DFT results

r2SCAN+rVV10 gives Sr2LaAl2Sb4 (No. 12) a Vzz(Sr) of 1.07 ×10²¹ V/m², a ηQ(Sr) of 0.23, a Sr quadrupolar coupling constant CQ (absolute value) of 7.92 MHz, a highest nuclear quadrupole resonance frequency of strontium of 1.31 MHz, a Vzz(La) of 6.68 ×10²¹ V/m² and a ηQ(La) of 0.21.